Simulation summary

formula & case & theory & remark & result \\
\hline
MoOF4 + SiCl4 → MoOClF3 + SiCl3F (gas-phase ligand exchange) & - & CCSD(T)//ωB97X-D3(BJ) & not checked against measurements & ΔH of reaction at 298 K -40.1 kJ/mol \\
bare Rh(111) surface & ordered monolayer of the amine C12H27N (R-NH2 → RNH2*, R = dodecyl), 4.6 molecules/nm², 2 per cell & optB88-vdW on rev-vdW-DF2 geometries & not checked against measurements & per-molecule reaction energy ΔEr (from the uncoated surface and gaseous reactant, ΔEr < 0 favorable) -2.34 eV \\